Computed values

Crystal & Case & Functional & Remark & Shortest adsorbate-surface W(ads)···Si(surf) contact (non-bonded) [angstrom] & Largest adsorption-induced change in W-F bond length [angstrom] \\
\hline
WF6 adsorbed on bare CoSi2(111), ending in a Si-Co-Si trilayer & coverage 0.91 per nm², intact & r²SCAN+rVV10 & at best metastable, as a reacted form is lower in r2SCAN+rVV10 & 4.07 & 0.009 \\